First-principles data

1. InGaZnO4 in the amorphous state, O atom (bonded to 2 In, 1 Ga and 1 Zn at 2.00 to 2.29 Å), non-defective cell, melt-quench realization 2: r²SCAN with semicore states (remark: such values missed their lab check; a learned potential made the glass) quadrupole coupling C_Q of ¹⁷O 2.29 MHz
2. two-atom system of uncharged Se and Cs in free space, most stable electronic state found within the spin-unrestricted approach: scalar-relativistic r²SCAN net number of unpaired spins (0.7 Å apart) 1, net number of unpaired spins (0.8 Å apart) 1, net number of unpaired spins (0.9 Å apart) 1, net number of unpaired spins (1 Å apart) 1, net number of unpaired spins (1.1 Å apart) 1, net number of unpaired spins (1.2 Å apart) 1
3. the reaction Ti(C2H5)(CH3)Cl2* + H* → Ti(CH3)Cl2* + C2H6* on Al-terminated Al3Ti(110): optB88-vdW//rev-vdW-DF2 (remark: the same calculation in rev-vdW-DF2 missed its lab check) activation barrier from the separately adsorbed reactants 0.83 eV
4. reaction Co(iPr-dad)2* → Co(iPr-dad)* + iPr-dad* on Si-terminated CoSi2(111) precovered with 4.0 I per nm², 1.49 nm² cell, iPr-dad: 1,4-diisopropyl-1,4-diazabutadiene: harmonic transition-state theory on rev-vdW-DF2 (remark: this method missed its lab check on clean surfaces' barriers; the path may rise further; only an estimate, as no saddle converged; may be too fast, as any rise to the separated fragments isn't counted) log10 of the forward rate constant in s⁻¹ (200 °C) -5.8, log10 of the forward rate constant in s⁻¹ (300 °C) -2.6, log10 of the forward rate constant in s⁻¹ (400 °C) -0.3, log10 of the reaction probability per collision from the gas (300 °C, if the layer doesn't block it) -13.3
5. pristine Ru(0001), C atom (bonded to 2 H, N and C; C-N 1.45 Å, C-C 1.53 Å) of intact adsorbed Hf(NEtMe)4, θ = 0.63 nm⁻²: r²SCAN on r²SCAN+rVV10 geometries Bader charge of C (ground state) 0.45 e
6. gaseous AlMe2(NiPr2), name: (diisopropylamido)dimethylaluminium: ωB97M-V//ωB97X-D3(BJ) change in the cation's energy on relaxing from the neutral's geometry -0.58 eV
7. a-InGaZnO (In:Ga:Zn = 4:1:1), In atom (neighbours O at 2.17, 2.21, 2.24, 2.25 and 2.26 Å; H at 1.85 Å; nearest metal Ga at 3.20 Å; 1.85 Å from the defect) at an O vacancy holding one H (charge -1; as H on metal; the missing O was bonded to 4 In; nearest metals Ga at 1.7 Å, In at 1.7 Å, In at 1.8 Å, In at 3.2 Å and Zn at 3.6 Å): r²SCAN ΔSCF (remark: not checked against measurements; a learned potential made the glass; it may ionize in a larger cell; metals trap two of the electrons, and in HSE06 such forms are almost never as stable as charge +1; without the cell's charged background, about 0.2 eV higher per unit of positive charge) core-level In 3d binding-energy shift (relative to its element's mean in the defect-free film) -0.07 eV
8. wurtzite GaN (P63mc), Ge on Ga's site, charge +1, no free-carrier scattering, 1e20 defects/cm³, averaged over directions: PBEsol (partly with r²SCAN force constants) + T-matrix and Boltzmann transport (remark: the same calculation in r2SCAN missed its lab check on dopants that give free carriers; the defect's scattering is probably a little low) lattice thermal conductivity at 200 K 334 W/(m K), lattice thermal conductivity at 400 K 145 W/(m K), lattice thermal conductivity at 600 K 91.6 W/(m K)
9. gas-phase reaction RuCl4 → RuCl3 + Cl: ωB97M(2)//PBE0-D3(BJ) (remark: not checked against measurements; a ground state's spin is unsure) reaction enthalpy at 298 K 256.6 kJ/mol
10. amorphous In-Ga-Zn oxide (In:Ga:Zn = 1:3:2), In atom (neighbours O at 2.10, 2.17, 2.23, 2.25, 2.33 and 2.33 Å; nearest metal Zn at 3.27 Å; 5.01 Å from the defect) at an O vacancy (charge +1; the missing O was bonded to 2 Ga and 1 Zn; nearest metals Ga at 1.7 Å, Ga at 1.7 Å, Zn at 2.6 Å, Ga at 3.3 Å and Zn at 3.5 Å): r2SCAN (remark: a learned potential made the glass; this form is never the stable one in HSE06) net s spin on the atom (in its PAW sphere) 0.003 electrons, net p spin on the atom (in its PAW sphere) 0.002 electrons, net d spin on the atom (in its PAW sphere) 0.001 electrons
11. wurtzite-type AlN with lutetium substituted on 50% of the cation sites, fully relaxed, one Al24Lu24N48 SQS, uniform switching through the layered hexagonal (P6_3/mmc) structure: PBEsol (remark: the same calculation in r2SCAN+rVV10 missed its lab check; real films switch at far lower fields) intrinsic coercive field from the path's steepest slope (forward) 9.9 MV/cm, intrinsic coercive field from the path's steepest slope (backward) 9.1 MV/cm
12. a-InGaZnO (In:Ga:Zn = 4:2:3), O atom (bonded to 2 In and 1 Ga; 2.52 Å from the defect) at an O vacancy holding one H (charge +1; as H on metal; the missing O was bonded to 2 In and 1 Ga; nearest metals Ga at 1.6 Å, In at 2.1 Å, In at 2.9 Å, In at 3.1 Å and Ga at 3.2 Å): LAK on r²SCAN geometries (remark: such values missed their lab check; a learned potential made the glass) quadrupole coupling C_Q of ¹⁷O 4.21 MHz
13. gas-phase reaction Al(OEt)3 + H2S → Al(OEt)2(SH) + EtOH: transition-state theory on r²SCAN-D4//PBE0-D3(BJ) (remark: not checked against measurements; the saddle lies below the separated products; the reactants first form a complex; the barrier from the reactants' complex may be much higher) log10 of the rate per molecule in s⁻¹ under 100 Pa of the co-reactant (200 °C) 6.1, log10 of the rate per molecule in s⁻¹ under 100 Pa of the co-reactant (300 °C) 5.4, log10 of the rate per molecule in s⁻¹ under 100 Pa of the co-reactant (400 °C) 5.0
14. In2O3 in the amorphous state, In atom (bonded to 5 O; 2.23 Å from the defect) at an O vacancy (charge +2; the missing O was bonded to 4 In; nearest metals In at 2.2 Å, In at 2.4 Å, In at 2.4 Å, In at 2.7 Å and In at 4.0 Å): r2SCAN (remark: not checked against measurements; a learned potential made the glass; without the cell's charged background, about 0.2 eV higher per unit of positive charge; with the core hole its sign may differ) initial-state In 1s binding-energy shift (relative to its element's mean in the defect-free film) 0.10 eV, initial-state In 1s binding-energy shift (relative to the same atom without the defect) -0.04 eV
15. a-InGaZnO (In:Ga:Zn = 5:1:6), O atom (bonded to 1 In and 3 Zn; 3.48 Å from the defect) at an O vacancy (charge +2; the missing O was bonded to 1 In and 3 Zn; nearest metals Zn at 1.8 Å, Zn at 2.4 Å, Zn at 2.5 Å, Zn at 2.9 Å and In at 3.2 Å): LAK on r²SCAN geometries (remark: such values missed their lab check; a learned potential made the glass) quadrupole coupling C_Q of ¹⁷O -3.00 MHz
16. the asymmetric 54.0° grain boundary (-2 -11 8)/(-4 -1 2) (Σ63) in CsCl-type RuAl: RPBE (remark: not checked against measurements; a lower structure may exist) grain boundary energy 1.48 J/m²
17. SiC (P6_3mc), F_C at a 30° C-core Shockley partial on the (0001) basal plane, 4H polytype, Burgers vector 1/3⟨1-100⟩, line along ⟨11-20⟩, glide plane (0001), core structure: glide set, with its core atoms paired along the line, one defect per 12.3 Å of line: r2SCAN distance from F to its nearest atom (in the bulk, charge +1) 1.79 Å, Löwdin charge of F (in the bulk, charge +1) -0.42 e
18. SiO2 on Si(001) (model 2), Si atom (bonded to 2 O at 1.61 to 1.63 Å and 2 Si at 2.40 to 2.45 Å; 1.7 Å from the defect's centre; 1.3 Å into the Si from the interface) at a regular Si-Si bond with added S (charge 0; 1.6 Å into the Si from the interface) in a stack: r²SCAN ΔSCF on HSE06 geometries (remark: atoms' shifts narrowly missed their lab check; one small model of the interface; the passivant doesn't stay bonded at the defect; the named bond stays whole, and another breaks; the frozen core made Si's shifts 12% too large in test molecules) core-level Si 2p binding-energy shift (relative to the same atom without the defect) -0.02 eV
19. otherwise H-covered Si(001)-2×1, strained by +1.5% in its plane, reaction Cl* + H* → HCl(g) (recombinative desorption) at neighbouring atoms of two dimers in one row (Si-Cl and Si-H), 2.44 nm² cell: r²SCAN+rVV10 (remark: not checked against measurements) reaction energy (to the separated products) 3.13 eV, reaction energy (to the adsorbed products, before desorption) 2.93 eV, desorption energy of the gaseous product 0.20 eV
20. alpha-Al2O3, Ni interstitial defect (Ni_i), most favourable atomic arrangement for each defect charge: DD-r²SCAN (remark: not checked against measurements) lowest principal value of the elastic dipole (positive if it expands the crystal) (charge 0) 15.8 eV, middle principal value of the elastic dipole (positive if it expands the crystal) (charge 0) 18.0 eV, highest principal value of the elastic dipole (positive if it expands the crystal) (charge 0) 24.2 eV
21. Σ49 (853)[-111] symmetric tilt grain boundary in bcc W: r2SCAN (remark: this method missed its lab check) grain boundary energy 2.479 J/m², excess volume per area 0.27 Å
22. gas-phase reaction e + SiHBrI2 → SiHI2 + Br⁺ + 2e: PBE0-D3(BJ)//ωB97X-D3(BJ) (remark: not checked against measurements) thermochemical threshold energy at 0 K 15.43 eV
23. CH3NCH2 adsorbed on Si-terminated TaSi2(10-12): detailed balance with unit sticking on optB88-vdW//rev-vdW-DF2 (remark: the same calculation in rev-vdW-DF2 missed its lab check on binding energies) log10 of the desorption rate constant in s⁻¹ (200 °C) -1.5, log10 of the desorption rate constant in s⁻¹ (300 °C) 2.0, log10 of the desorption rate constant in s⁻¹ (400 °C) 4.3
24. the reaction CCO* → CO* + C* on Mo(110): harmonic transition-state theory on rev-vdW-DF2 (remark: this method missed its lab check on barriers) log10 of the forward rate constant in s⁻¹ (200 °C) 4.9, log10 of the forward rate constant in s⁻¹ (300 °C) 6.4, log10 of the forward rate constant in s⁻¹ (400 °C) 7.5, log10 of the backward rate constant in s⁻¹ (300 °C, per site at unit coverages) 3.0